First-principles data

| Formula | Case | Theory | Remark | Result |
|---|---|---|---|---|
| decomposition of Ni(CH₂CHCH₂)₂* into Ni(CH₂CHCH₂)(CH₂CHCH)* and H* over Ni/Si-terminated NiSi(010) (lattice constants ordered b < a < c) | - | optB88-vdW//rev-vdW-DF2 | this method puts whole depositions too far uphill | reaction energy with each species adsorbed separately -0.11 eV |
| β-phase Si₃N₄(0001) with F and NH densities of 6.0 and 6.0 per nm² | surface F atom (bonded to Si, and to Al of the adsorbate; level with the adsorbate-free surface's top heavy atom) beside intact adsorbed AlMe2Cl, adsorbed at a surface density of 0.67 × 10¹⁴ per cm² | PBEsol ΔSCF on r2SCAN+rVV10 geometries | its lab check passed, but had no case like this | F 1s core-level binding energy (CLBE, from the surface's pre-adsorption vacuum level, aligned to one measured peak) 692.82 eV |
| solid In(C13H25N2)(Me)2 (C13H25N2 has SMILES CC(=CC(C)=NC(C)(C)C)[N-]C(C)(C)C) | molecular crystal, space group Fdd2, 2 formula units per primitive cell, hypothetical packing copied from the Al analogue | rev-vdW-DF2 | the real compound may be bridged, and far less volatile | mass density 1.360 g/cm³; shortest cell axis length 8.062 Å; intermediate unit cell dimension 17.752 Å; largest lattice constant 24.177 Å |
| hydrogen interstitial (H_i) in a-In-Ga-Zn-O with In:Ga:Zn = 2:3:1 | 174-atom model no. 5 | r2SCAN + transition-state theory | a learned potential made the glass; the activation energy is too high, to judge by measurements | Arrhenius pre-exponential of the diffusivity as log10(D_0 in cm²/s), q = +1, T = 100–400 °C -1.4 |